Benchmark for hexagonal Rb3Sb (P63/mmc)

Lattice constant a. Calculations give 6.288 Å with GGA-PBEsol and 6.37 Å with r2SCAN meta-GGA. Measurements give 6.29 Å (Na3As type).

Lattice constant c. Calculations give 11.25 Å with r2SCAN meta-GGA and 11.13 Å with GGA-PBEsol. In the lab it is 11.17 Å (Na3As type).